Calculations on a Zn atom (with a share of the trapped electrons; neighbours O at 1.94, 2.02 and 2.11 Å; nearest metal Ga at 2.58 Å; 1.56 Å from the defect) at an O vacancy holding one H (charge -1; as H on metal; the missing O was bonded to 1 In and 2 Ga; nearest metals Ga at 1.5 Å, Zn at 1.6 Å, Zn at 2.3 Å, Ga at 2.5 Å and Ga at 3.0 Å) in amorphous InGaZnO4 with HSE06 ΔSCF on r2SCAN geometries (remark: not checked against measurements; a learned potential made the glass; metals trap two of the electrons, and in HSE06 such forms are almost never as stable as charge +1; without the cell's charged background, about 0.2 eV higher per unit of positive charge) yield a ΔEB(Zn 2p) with respect to the pristine-film Zn average of -0.24 eV.

Calculations on a Zn atom (with a share of the trapped electrons; neighbours O at 1.95, 2.09 and 2.10 Å; nearest metal Zn at 2.46 Å; 3.05 Å from the defect) at interstitial H (charge -1; as a hydroxyl; nearest metals Zn at 2.5 Å, Zn at 2.6 Å, Zn at 2.7 Å, Zn at 3.0 Å and Zn at 3.0 Å) in a-GaZnO (Ga:Zn = 1:5) with HSE06 ΔSCF on r2SCAN geometries (remark: not checked against measurements; a learned potential made the glass; it may ionize in a larger cell; metals trap two of the electrons, and in HSE06 such forms are almost never as stable as charge +1; without the cell's charged background, about 0.2 eV higher per unit of positive charge) yield a ΔEB(Zn 2p) with respect to the pristine-film Zn average of -1.08 eV.

Calculations on a Zn atom (neighbours O at 1.89, 1.90 and 2.33 Å; H at 1.66 Å; nearest metal Zn at 2.60 Å; 1.66 Å from the defect) at an O vacancy holding one H (charge -1; as H on metal; the missing O was bonded to 1 In and 3 Zn; nearest metals Zn at 1.9 Å, Zn at 2.0 Å, Zn at 2.1 Å, In at 2.1 Å and Zn at 3.0 Å) in a-InZnO (In:Zn = 1:3) with HSE06 ΔSCF on r2SCAN geometries (remark: not checked against measurements; a learned potential made the glass; it may ionize in a larger cell; metals trap two of the electrons, and in HSE06 such forms are almost never as stable as charge +1; without the cell's charged background, about 0.2 eV higher per unit of positive charge) yield a ΔEB(Zn 2p) with respect to the pristine-film Zn average of 0.62 eV.

With r2SCAN ΔSCF, we obtain for a Zn atom (with a share of the trapped electrons; neighbours O at 1.97, 1.97 and 2.03 Å; nearest metal In at 2.56 Å; 4.59 Å from the defect) at interstitial H (charge -1; as a hydroxyl; nearest metals Zn at 2.7 Å, In at 2.8 Å, In at 2.8 Å, In at 2.8 Å and Zn at 2.9 Å) in amorphous phase of In-Ga-Zn-O with 5:1:3 cation stoichiometry (remark: not checked against measurements; a learned potential made the glass; it may ionize in a larger cell; metals trap two of the electrons, and in HSE06 such forms are almost never as stable as charge +1; includes a lasting rearrangement of the glass; without the cell's charged background, about 0.2 eV higher per unit of positive charge) a ΔEB(Zn 2p) with respect to the pristine-film Zn average of -0.09 eV.

With LAK ΔSCF on r2SCAN geometries, we obtain for a Zn atom (with a share of the trapped electrons; neighbours O at 2.04, 2.07 and 2.11 Å; nearest metal Zn at 2.67 Å; 1.57 Å from the defect) at an O vacancy holding one H (charge -1; as H on metal; the missing O was bonded to 1 Ga and 2 Zn; nearest metals Zn at 1.6 Å, Zn at 1.7 Å, Zn at 2.1 Å, Zn at 2.2 Å and Zn at 3.3 Å) in amorphous phase of In-Ga-Zn-O with 1:1:4 cation stoichiometry (remark: not checked against measurements; a learned potential made the glass; it may ionize in a larger cell; metals trap two of the electrons, and in HSE06 such forms are almost never as stable as charge +1; includes a lasting rearrangement of the glass; without the cell's charged background, about 0.2 eV higher per unit of positive charge) a ΔEB(Zn 2p) with respect to the pristine-film Zn average of -0.03 eV.

Calculations on a Zn atom (neighbours O at 1.96, 2.00, 2.07 and 2.16 Å; H at 1.72 Å; nearest metal Zn at 2.81 Å; 1.72 Å from the defect) at interstitial H (charge -1; as H on metal; nearest metals Zn at 1.7 Å, Zn at 1.8 Å, In at 2.1 Å, In at 3.1 Å and In at 3.3 Å) in amorphous phase of In-Ga-Zn-O with 2:1:1 cation stoichiometry with r2SCAN ΔSCF (remark: not checked against measurements; a learned potential made the glass; usually not the lowest form at this charge; without the cell's charged background, about 0.2 eV higher per unit of positive charge) yield a ΔEB(Zn 2p) with respect to the pristine-film Zn average of -0.10 eV.

With r2SCAN ΔSCF, we obtain for a Zn atom (with a share of the trapped electrons; neighbours O at 1.99, 2.13 and 2.22 Å; nearest metal Zn at 2.51 Å; 2.69 Å from the defect) at interstitial H (charge -1; as a hydroxyl; nearest metals Zn at 2.5 Å, Zn at 2.6 Å, Zn at 2.7 Å, Ga at 2.8 Å and Ga at 2.8 Å) in amorphous phase of In-Ga-Zn-O with 1:3:6 cation stoichiometry (remark: not checked against measurements; a learned potential made the glass; metals trap two of the electrons, and in HSE06 such forms are almost never as stable as charge +1; without the cell's charged background, about 0.2 eV higher per unit of positive charge) a ΔEB(Zn 2p) with respect to the pristine-film Zn average of 0.42 eV.

With r2SCAN ΔSCF, we obtain for the Zn_Si–N_Si complex in diamond cubic Si in Fd-3m (charge -1, atom: Zn with 3 Si at 2.34 Å and 1 N at 2.90 Å, part of the defect) (remark: such values missed their lab check, which had only other elements; one k-point can split like atoms by about 0.3 eV) a Zn 2p core-level binding energy shift relative to substitutional Zn on the Si site in charge state -2 of 0.90 eV, a Zn 2p initial-state CLS vs. Zn_Si (q = -2) of 0.39 eV and a core-hole screening contribution to the Zn 2p binding-energy shift with respect to substitutional Zn_Si with charge -2 of 0.51 eV.

Calculations on a Zn atom (bonded to 4 O at 1.92 to 2.07 Å; 0.8 Å into the amorphous In3GaZn2O8 from the interface) in a stack of amorphous Al2O3 film on amorphous In3GaZn2O8 with HSE06 ΔSCF (remark: atoms' shifts narrowly missed their lab check; one small model of the interface) yield a ΔBE(Zn 2p) vs. the amorphous In3GaZn2O8 interior mean of 0.33 eV.

With r2SCAN ΔSCF, we obtain for a Zn atom (neighbours O at 1.93, 1.96, 2.00 and 2.02 Å; nearest metal Zn at 2.92 Å; 3.73 Å from the defect) at interstitial H (charge +1; as a hydroxyl; nearest metals Zn at 2.2 Å, Zn at 2.4 Å, Zn at 2.5 Å, Ga at 2.5 Å and In at 2.7 Å) in amorphous phase of In-Ga-Zn-O with 1:1:2 cation stoichiometry (remark: not checked against measurements; a learned potential made the glass; without the cell's charged background, about 0.2 eV higher per unit of positive charge) a ΔEB(Zn 2p) with respect to the pristine-film Zn average of 0.55 eV.

Calculations on a Zn atom (neighbours O at 1.97, 1.99 and 2.05 Å; H at 1.63 Å; nearest metal Zn at 2.85 Å; 1.63 Å from the defect) at an O vacancy holding two H (charge 0; as two H on metals; the missing O was bonded to 1 In, 1 Ga and 2 Zn; nearest metals Zn at 2.0 Å, Zn at 2.0 Å, Ga at 2.5 Å, In at 2.8 Å and Zn at 3.1 Å) in amorphous phase of In-Ga-Zn-O with 2:1:2 cation stoichiometry with r2SCAN ΔSCF (remark: not checked against measurements; a learned potential made the glass; includes a lasting rearrangement of the glass) yield a ΔEB(Zn 2p) with respect to the pristine-film Zn average of 0.67 eV.

With r2SCAN ΔSCF, we obtain for interstitial N in wurtzite ZnO in P63mc (charge +3, atom: Zn with 4 O at 1.84 to 2.16 Å and 1 Zn at 2.75 Å, 2.6 Å from the defect) (remark: such values missed their lab check, which had only other elements; metastable, as the same atoms form a lower defect) a Zn 2p core-level shift relative to the perfect crystal of 2.37 eV, an initial-state component of the zinc 2p XPS chemical shift, referenced to the defect-free host of 2.64 eV and a final-state relaxation contribution to the Zn 2p BE shift from the perfect-lattice value of -0.27 eV.

With HSE06 ΔSCF on r2SCAN geometries, we obtain for a Zn atom (neighbours O at 1.91, 1.96, 1.97 and 2.11 Å; nearest metal Ga at 3.07 Å; 3.98 Å from the defect) at an O vacancy (charge +2; the missing O was bonded to 2 In, 1 Ga and 1 Zn; nearest metals Ga at 2.1 Å, In at 2.3 Å, Zn at 2.5 Å, In at 2.7 Å and Ga at 3.6 Å) in amorphous phase of In-Ga-Zn-O with 1:3:2 cation stoichiometry (remark: not checked against measurements; a learned potential made the glass; includes a lasting rearrangement of the glass; without the cell's charged background, about 0.2 eV higher per unit of positive charge) a ΔEB(Zn 2p) with respect to the pristine-film Zn average of -0.01 eV.

With HSE06 ΔSCF, we obtain for a Zn atom (bonded to 3 O at 1.91 to 2.01 Å and 1 N at 2.07 Å; bonded to the added N; 1.4 Å into the amorphous In3GaZn2O8 from the interface) at N on O's site with added H (charge 0; 2.4 Å into the amorphous In3GaZn2O8 from the interface) in a stack of amorphous HfO2 film on amorphous In3GaZn2O8 (remark: atoms' shifts narrowly missed their lab check; one small model of the interface; a lower structure may be missing) a XPS binding-energy shift of Zn 2p from the same atom's defect-free value of 0.15 eV.

Calculations on a Zn atom (neighbours O at 1.94, 2.05, 2.07, 2.09 and 2.13 Å; nearest metal Ga at 2.83 Å) in amorphous phase of In-Ga-Zn-O with 1:2:1 cation stoichiometry (melt-quench model no. 2, without defects) with LAK ΔSCF on r2SCAN geometries (remark: not checked against measurements; a learned potential made the glass) yield a ΔEB(Zn 2p) with respect to the pristine-film Zn average of -0.15 eV.

Calculations on a Zn atom (with a share of the trapped electrons; neighbours O at 1.95, 1.99 and 2.11 Å; nearest metal Ga at 2.34 Å; 3.88 Å from the defect) at interstitial H (charge -1; as a hydroxyl; nearest metals Zn at 2.3 Å, Zn at 2.4 Å, Ga at 2.5 Å, Ga at 2.6 Å and In at 2.6 Å) in amorphous phase of In-Ga-Zn-O with 3:1:1 cation stoichiometry with LAK ΔSCF on r2SCAN geometries (remark: not checked against measurements; a learned potential made the glass; it may ionize in a larger cell; metals trap two of the electrons, and in HSE06 such forms are almost never as stable as charge +1; without the cell's charged background, about 0.2 eV higher per unit of positive charge) yield a ΔEB(Zn 2p) with respect to the pristine-film Zn average of -0.21 eV.